Simulation summary

the gas-phase dissociative electron attachment e⁻ + GeH3(NMe2) → GeH2(NMe2) + H⁻ was studied in B2GP-PLYP-D3(BJ)//ωB97X-D3(BJ) (remark: not checked against measurements), where its 0 K thermochemical limit for the reaction equals 2.77 eV.
the gas-phase dissociative ionization e⁻ + NbF2Cl → NbFCl⁺ + F + 2 e⁻ was studied in ωB97M-V//ωB97X-D3(BJ) (remark: not checked against measurements), where its 0 K thermochemical limit for the reaction equals 13.89 eV.
Within ωB97M-V//ωB97X-D3(BJ), the Ga(OH)2⁻ + Cl dissociation channel of electron attachment to an isolated GaCl(OH)2 molecule (remark: not checked against measurements) is found to have a 0 K thermochemical limit for the reaction of 2.17 eV.
the gas-phase dissociative ionization e⁻ + CH2(SiCl3)2 → SiCl3CH2⁺ (rearranged) + SiCl3 + 2 e⁻ (parent molecule: bis(trichlorosilyl)methane) was studied in CCSD(T)//ωB97X-D3(BJ) (remark: not checked against measurements), where its 0 K thermochemical limit for the reaction equals 12.64 eV.
Within ωB97M-V//ωB97X-D3(BJ), the appearance of H⁺ from gaseous H3PO3 under electron impact (co-products: HOPHO2 + 2 e⁻) (parent molecule: phosphonic acid) (remark: not checked against measurements) is found to have a 0 K thermochemical limit for the reaction of 18.36 eV.
Within PBE0-D3(BJ)//ωB97X-D3(BJ), the gas-phase dissociative ionization e⁻ + HfCpCl2 → HfCpCl⁺ + Cl + 2 e⁻ (remark: not checked against measurements) is found to have a 0 K thermochemical limit for the reaction of 11.67 eV.
Within CCSD(T)//ωB97X-D3(BJ), the gas-phase ion-pair formation e⁻ + Si(allyl)F3 → SiF3⁻ + allyl⁺ + e⁻ (remark: not checked against measurements) is found to have a 0 K thermochemical limit for the reaction of 9.35 eV.
the gas-phase dissociative electron attachment e⁻ + SiEt2Cl → SiEtCl⁻ + C2H5 was studied in ωB97M-V//ωB97X-D3(BJ) (remark: not checked against measurements), where its 0 K thermochemical limit for the reaction equals 1.32 eV.
the gas-phase dissociative ionization e⁻ + GeCl4(NHMe2) → GeCl4⁺ + HNMe2 + 2 e⁻ was studied in r2SCAN-D4//ωB97X-D3(BJ) (remark: not checked against measurements), where its 0 K thermochemical limit for the reaction equals 11.43 eV.
Within ωB97M-V//ωB97X-D3(BJ), the gas-phase dissociative ionization e⁻ + LaEtCl2 → LaCl2⁺ + C2H5 + 2 e⁻ (remark: not checked against measurements) is found to have a 0 K thermochemical limit for the reaction of 8.67 eV.
the CN⁻ + F dissociation channel of electron attachment to an isolated FCN molecule (parent molecule: cyanogen fluoride) was studied in B2GP-PLYP-D3(BJ)//ωB97X-D3(BJ) (remark: not checked against measurements), where its 0 K thermochemical limit for the reaction equals 1.35 eV.
Within PBE0-D3(BJ)//ωB97X-D3(BJ), the gas-phase dissociative electron attachment e⁻ + MgCl(NMe2) → MgCl + NMe2⁻ (remark: not checked against measurements) is found to have a 0 K thermochemical limit for the reaction of 2.22 eV.
the gas-phase ion-pair formation e⁻ + FeF2(CO) → FeF(CO)⁺ + F⁻ + e⁻ was studied in CCSD(T)//ωB97X-D3(BJ) (remark: not checked against measurements), where its 0 K thermochemical limit for the reaction equals 9.55 eV.
Within B2GP-PLYP-D3(BJ)//ωB97X-D3(BJ), the gas-phase dissociative ionization e⁻ + SiMe2(OSiMe3)2 → (CH3)3SiOSi(CH3)OSi(CH3)3 + CH3⁺ + 2 e⁻ (parent molecule: octamethyltrisiloxane) (remark: not checked against measurements) is found to have a 0 K thermochemical limit for the reaction of 13.75 eV.
the gas-phase dissociative electron attachment e⁻ + SnH3(NMe2) → SnH2(NMe2) + H⁻ was studied in PBE0-D3(BJ)//ωB97X-D3(BJ) (remark: not checked against measurements), where its 0 K thermochemical limit for the reaction equals 2.25 eV.
Within B2GP-PLYP-D3(BJ)//ωB97X-D3(BJ), SiH3⁻ formation from B(SiH3)Cl2 by gas-phase DEA with loss of neutral BCl2 (remark: not checked against measurements) is found to have a 0 K thermochemical limit for the reaction of 2.37 eV.